Simulation summary

Compound; Symmetry; Case; Method; Result
hexagonal PbPd2Sm; P63/mmc; (10-12) slab; RPBE; "RPBE adsorption energy of C 2.95 eV; E_ads of CH3 (RPBE) 0.74 eV; RPBE adsorption energy of C relative to that of CH3 2.20 eV"
tetragonal NiPt3Zn4; I4/mmm; (101) slab; RPBE; "RPBE adsorption energy of C 3.21 eV; E_ads of CH3 (RPBE) 0.83 eV; RPBE adsorption energy of C relative to that of CH3 2.38 eV"
CoSn3; Cmmm; (010) surface; RPBE; RPBE adsorption energy of C 2.94 eV